HSE predicts that La2InAlO6 (P21/c) has a net magnetization of 0.00 μ_B/atom.
r²SCAN predicts that orthorhombic NbO(AsO4) (P212121, no. 19) has a net magnetization of 0.00 μ_B/atom.
r²SCAN gives rhombohedral Nb12WC13 (niobium tungsten carbide) (R-3, no. 148) a net magnetization of 0.00 μ_B/atom.
r²SCAN gives orthorhombic TlYZnS3 (thallium yttrium zinc sulfide) (Cmcm, no. 63) a net magnetization of 0.00 μ_B/atom.
r²SCAN+U+rVV10 predicts that CsNi2SiO3(AsO4) (R-3) has a net magnetization of 0.00 μ_B/atom.
r²SCAN predicts that cubic LuCo intermetallic (Pm-3m, no. 221) has a net magnetization of 0.00 μ_B/atom.
r²SCAN predicts that orthorhombic HgCdOSe (Pca21, no. 29) has a net magnetization of 0.00 μ_B/atom.
r²SCAN predicts that orthorhombic NbMnSi (niobium manganese silicide) (Pnma, no. 62) has a net magnetization of 0.71 μ_B/atom.
r²SCAN gives orthorhombic PmBO3 (Pnma, no. 62) (remark: 4f moments left out) a net magnetization of 0.00 μ_B/atom.
HSEsol gives triclinic Ag7NiAl8Te15I (P1, no. 1) a net magnetization of 0.00 μ_B/atom.
r²SCAN+rVV10 gives tetragonal ordered Ga0.5Al0.5Sb0.75As0.25 (P-4m2, no. 115) a net magnetization of 0.00 μ_B/atom.
r²SCAN gives tetragonal W2MoSn intermetallic (P4/nmm, no. 129) a net magnetization of 0.00 μ_B/atom.
HSEsol gives trigonal SrCa2F6 (strontium calcium fluoride) (P-3m1, no. 164) a net magnetization of 0.00 μ_B/atom.
r²SCAN predicts that trigonal Li12Mg3Zr6N14 (lithium magnesium zirconium nitride) (P-3, no. 147) has a net magnetization of 0.00 μ_B/atom.
r²SCAN+D4 predicts that trigonal Bi2Ge2S5 (P-3m1, no. 164) has a net magnetization of 0.00 μ_B/atom.
r²SCAN+rVV10 predicts that cubic ordered KTe0.5Se1.5 (P213, no. 198) has a net magnetization of 0.00 μ_B/atom.
r²SCAN gives triclinic WO3 (P-1) a net magnetization of 0.00 μ_B/atom.
r²SCAN+rVV10 gives monoclinic ordered Hg0.75Cd0.25O (C2, no. 5) a net magnetization of 0.00 μ_B/atom.
r²SCAN gives monoclinic V5O9 (vanadium oxide) (C2/c, no. 15) a net magnetization of 0.50 μ_B/atom.
r²SCAN predicts that NbMoAs2S4 (P21/m) (remark: the magnetic order is undecided) has a net magnetization of 0.00 μ_B/atom.
r²SCANh predicts that tetragonal MgSnAs2 (magnesium tin arsenide) (P-4m2, no. 115) has a net magnetization of 0.00 μ_B/atom.
r²SCAN+rVV10 predicts that tetragonal Bi6O8Se (P4/mmm, no. 123) has a net magnetization of 0.00 μ_B/atom.
r²SCAN+D4 gives tetragonal GeS2 (germanium disulfide) (P42/nmc, no. 137) a net magnetization of 0.00 μ_B/atom.
r²SCAN+U gives Ca4Ni3Cr(P2O7)4 (P1) (remark: the magnetic order is undecided) a net magnetization of 0.05 μ_B/atom.